Calculated properties

Hf(MeCp)2Me(OMe) adsorbed on amorphous SiO2 with 4.1 Si-CH3 per nm², undissociated, 0.69 molecules/nm² / RPBE-D3//r²SCAN+rVV10 (remark: not checked against measurements; one small patch, and a learned potential made the glass) / adsorption energy (negative if bound) -0.76 eV